Calculated properties

According to GW (G0W0 from HSE06), Al₃As₄In₂P (No. 44) ((001) in-plane biaxial strain of +3%, no out-of-plane cell relaxation) has a computed Eg of 1.7 eV. At the DFT-HSE06 level, HfMgO₅Ti (No. 36) ((001) in-plane biaxial strain of +2.4%, no out-of-plane cell relaxation) shows a computed Eg of 4.8 eV. At the DFT (LDA) level, B₄C₄La (No. 187) (biaxially strained by +2.4% in the (0001) plane) shows a mean atomic volume of 13 Å³ per atom. According to PET-OMat-S (machine-learned potential), CaZrSeO6 (P312) has a C44 of 34.38 GPa, a polycrystalline Poisson's ratio ν (Hill average) of 0.294, a polycrystalline longitudinal sound velocity of 6.100 km s⁻¹, a polycrystalline shear wave velocity of 3.297 km s⁻¹ and a θD^el of 462.0 K. At the DFT-HSE06 level, Ni3AgSn2Sb (Cm) shows an average DOS within approximately ±0.2 eV of the Fermi level of 0.303 states/eV per atom, a G_Hill of 39.52 GPa, an E_VRH of 105.3 GPa, a polycrystalline Poisson's ratio ν (Hill average) of 0.333, a polycrystalline longitudinal sound velocity of 4.215 km s⁻¹ and a polycrystalline shear wave velocity of 2.111 km s⁻¹. According to vdW-DF2, Na₃O₄Rh (No. 139) has an average DOS within approximately ±0.2 eV of the Fermi level of 0.550 states/eV per atom, a spin polarization near the Fermi level of 94.85 % and a highest spin magnetic moment among all atomic sites of 0.982 μ_B. According to DFT-r2SCAN, AsRh (No. 62) (uniaxial [001] strain of -0.8%) has an average DOS within approximately ±0.2 eV of the Fermi level of 0.433 states/eV per atom, a total energy per atom referenced to zero strain of 0.503 meV/atom and an axial stress under uniaxial loading (tensile positive) of -1.234 GPa. According to r²SCAN+D3(BJ), SnF4 (C2/c) (at 2 GPa) (remark: without LO-TO splitting) has a highest-frequency Γ mode without LO–TO splitting of 554 1/cm. According to PET-MAD-S 1.6 (machine-learned potential), SrNbNO2 (Ima2) has a mean atomic volume of 13 Å³ per atom. According to optPBE-vdW, Cu₆InSn (No. 187) (biaxially strained by -0.75% in the (0001) plane) has an average DOS within approximately ±0.2 eV of the Fermi level of 0.309 states/eV per atom, a total energy per atom referenced to zero strain of 0.895 meV/atom and a mean in-plane stress σ∥ (positive = tensile) of -1.153 GPa. According to PET-OMat-S (machine-learned potential), H₇SrTa (No. 11) (at p = 3 GPa) has a mean atomic volume of 9 Å³ per atom. At the PET-OMat-S (machine-learned potential) level, Ga₄PdSc₅ (No. 123) shows a G_Hill of 32.95 GPa, an E_VRH of 87.16 GPa, a C11 of 101.7 GPa, a C12 of 76.64 GPa, a C13 of 72.44 GPa and a C33 of 92.71 GPa. According to PET-OMat-S (machine-learned potential), B₈CrMn (No. 10) has a mean atomic volume of 7 Å³ per atom. At the SevenNet-0 (machine-learned potential) level, Ga₄GdO₁₂Y₃ (No. 6) shows a K0 of 170 GPa. At the DFT-r2SCAN level, Al₆ScY₂Zn₆ (No. 69) (uniaxial [001] strain of -2.4%) shows a unit-cell parameter a of 5.699 Å, a b-axis lattice constant of 11.08 Å, a cell parameter along the c axis of 16.66 Å, a ρ of 4.907 g/cm^3, an average nearest-neighbor distance ⟨dNN⟩ of 2.563 Å and a shortest Y–neighbor distance in the first coordination shell of 3.018 Å. At the DFT-HSE06 level, GaIn₃P₃Sb (No. 38) shows an E_f of -0.3 eV atom⁻¹.